With B2GP-PLYP-D3(BJ)//ωB97X-D3(BJ), we obtain for F⁻ production by DEA to gas-phase SOF with SO as the neutral fragment (remark: not checked against measurements) a thermochemical threshold energy at 0 K of 0.18 eV. Calculations on the gas-phase dissociative ionization e⁻ + SiH2(NMe2) → SiH2 + NMe2⁺ + 2 e⁻ with PBE0-D3(BJ)//ωB97X-D3(BJ) (remark: not checked against measurements; a ground state's spin is unsure; the ion is taken intact, though it has a lower isomer) yield a thermochemical threshold energy at 0 K of 11.76 eV. With r2SCAN-D4//ωB97X-D3(BJ), we obtain for the gas-phase ion-pair formation e⁻ + ZrBr3 → ZrBr2⁺ + Br⁻ + e⁻ (remark: not checked against measurements) a thermochemical threshold energy at 0 K of 8.39 eV. Calculations on the gas-phase EI fragmentation PCl2Br + e⁻ → [PCl2]⁺ + Br + 2e⁻ with B2GP-PLYP-D3(BJ)//ωB97X-D3(BJ) (remark: not checked against measurements) yield a thermochemical threshold energy at 0 K of 11.15 eV. With B2GP-PLYP-D3(BJ)//ωB97X-D3(BJ), we obtain for the gas-phase dissociative electron attachment e⁻ + tBuCOOH → CH3C(CH2)(CH3)C(O)OH⁻ (rearranged) + H (parent molecule: pivalic acid) (remark: not checked against measurements) a thermochemical threshold energy at 0 K of 1.24 eV. With PBE0-D3(BJ)//ωB97X-D3(BJ), we obtain for gas-phase dissociative attachment (e + Ga(OH2) → H2O + Ga⁻) (remark: not checked against measurements; an atom's spin-orbit lowering may be too small) a thermochemical threshold energy at 0 K of -0.12 eV. With PBE0-D3(BJ)//ωB97X-D3(BJ), we obtain for the gas-phase ion-pair formation e⁻ + GeH2MeCl → GeH2Me⁺ + Cl⁻ + e⁻ (remark: not checked against measurements) a thermochemical threshold energy at 0 K of 8.01 eV. Calculations on the gas-phase ion-pair formation e⁻ + Mo(PhEt)(CO)2 → Mo(PhEt)(CO)⁻ + CO⁺ + e⁻ (PhEt: ethylbenzene) with r2SCAN-D4//ωB97X-D3(BJ) (remark: not checked against measurements) yield a thermochemical threshold energy at 0 K of 15.34 eV. With B2GP-PLYP-D3(BJ)//ωB97X-D3(BJ), we obtain for the gas-phase dissociative ionization e⁻ + Ru(allyl)(cod) → Ru(allyl) + cod⁺ + 2 e⁻ (cod: 1,5-cyclooctadiene) (remark: not checked against measurements) a thermochemical threshold energy at 0 K of 11.84 eV. With ωB97M-V//ωB97X-D3(BJ), we obtain for the gas-phase ion-pair formation e⁻ + MoO(Me-amd)2 → Mo(Me-amd)2⁺ + O⁻ + e⁻ (Me-amd: N,N'-dimethylacetamidinato) (remark: not checked against measurements) a thermochemical threshold energy at 0 K of 10.93 eV. Calculations on Cl⁻ production by DEA to gas-phase AlCl2(NCO) with AlCl(NCO) as the neutral fragment with CCSD(T)//ωB97X-D3(BJ) (remark: not checked against measurements) yield a thermochemical threshold energy at 0 K of 1.51 eV. With r2SCAN-D4//ωB97X-D3(BJ), we obtain for the gas-phase dissociative electron attachment e⁻ + GeCl2(OMe2) → GeCl(OMe2) + Cl⁻ (remark: not checked against measurements) a thermochemical threshold energy at 0 K of 0.58 eV. With PBE0-D3(BJ)//ωB97X-D3(BJ), we obtain for the gas-phase dissociative ionization e⁻ + Fe(allyl) → Fe + allyl⁺ + 2 e⁻ (remark: not checked against measurements; a ground state's spin is unsure) a thermochemical threshold energy at 0 K of 9.63 eV. Calculations on the gas-phase ion-pair formation e⁻ + B(allyl)Me2 → BMe2⁺ + allyl⁻ + e⁻ with B2GP-PLYP-D3(BJ)//ωB97X-D3(BJ) (remark: not checked against measurements) yield a thermochemical threshold energy at 0 K of 9.20 eV. Calculations on the ionizing collision of an electron with a free WF3Cl3 molecule producing WF2Cl3 + F⁺ + 2e with B2GP-PLYP-D3(BJ)//ωB97X-D3(BJ) (remark: not checked against measurements) yield a thermochemical threshold energy at 0 K of 21.54 eV. Calculations on the gas-phase dissociative ionization e⁻ + Ru(acac)2(CO) → Ru(acac)2 + CO⁺ + 2 e⁻ (acac: acetylacetonato) with PBE0-D3(BJ)//ωB97X-D3(BJ) (remark: not checked against measurements) yield a thermochemical threshold energy at 0 K of 15.84 eV. With r2SCAN-D4//ωB97X-D3(BJ), we obtain for the gas-phase dissociative ionization e⁻ + SiMe(NH2)2 → SiMe(NH2)⁺ + NH2 + 2 e⁻ (remark: not checked against measurements) a thermochemical threshold energy at 0 K of 10.56 eV. With PBE0-D3(BJ)//ωB97X-D3(BJ), we obtain for the gas-phase ion-pair formation e⁻ + SiF3(hfac) → SiF2(hfac)⁺ + F⁻ + e⁻ (hfac: hexafluoroacetylacetonato) (remark: not checked against measurements) a thermochemical threshold energy at 0 K of 9.03 eV. Calculations on the gas-phase dissociative ionization e⁻ + Rh(EtCp)2 → Rh(EtCp) + EtCp⁺ + 2 e⁻ with r2SCAN-D4//ωB97X-D3(BJ) (remark: not checked against measurements; a ground state's spin is unsure) yield a thermochemical threshold energy at 0 K of 11.63 eV. Calculations on the gas-phase dissociative ionization e⁻ + Ni(CO)(CNMe) → Ni(CO)⁺ + CNMe + 2 e⁻ (CNMe: methyl isocyanide) with B2GP-PLYP-D3(BJ)//ωB97X-D3(BJ) (remark: not checked against measurements) yield a thermochemical threshold energy at 0 K of 10.94 eV. With B2GP-PLYP-D3(BJ)//ωB97X-D3(BJ), we obtain for the gas-phase ion-pair formation e⁻ + FeCpH(CO) → FeCpH⁻ + CO⁺ + e⁻ (remark: not checked against measurements) a thermochemical threshold energy at 0 K of 14.21 eV. With ωB97M-V//ωB97X-D3(BJ), we obtain for the gas-phase dissociative electron attachment e⁻ + MoF5(NCO) → MoF5 + NCO⁻ (remark: not checked against measurements; far from the other functionals) a thermochemical threshold energy at 0 K of -1.30 eV. With PBE0-D3(BJ)//ωB97X-D3(BJ), we obtain for the electron-induced ion-pair dissociation of gaseous Pd(CO)2 into CO⁺ and Pd(CO)⁻ (remark: not checked against measurements) a thermochemical threshold energy at 0 K of 14.95 eV. Calculations on the gas-phase dissociative ionization e⁻ + GeCl(NH2)3 → Ge(NH2)3⁺ + Cl + 2 e⁻ with ωB97M-V//ωB97X-D3(BJ) (remark: not checked against measurements) yield a thermochemical threshold energy at 0 K of 10.30 eV.